Simulation summary

## orthorhombic gadolinium nickelate, (121) slab
PET-MAD, on structures that it relaxed and DFT didn't results
remark: on (121), with the saddle 0.89 eV below the gas
activation energy for dissociative chemisorption of H₂O(g) (ML potential energies and geometries): 0.00 eV